{"compound": "antiperovskite Ca3SnO", "space_group": "Pm-3m", "system": "-1.5% strain applied along the [111] axis", "method": "CHGNet 0.3.0 (machine-learned potential)", "remark": "without LO-TO splitting", "highest phonon wavenumber at q = 0 (without LO–TO splitting) [cm⁻¹]": 165}
{"compound": "Rb4SSe", "space_group": "R-3m", "method": "ωB97X", "computed direct band gap [eV]": 6.887}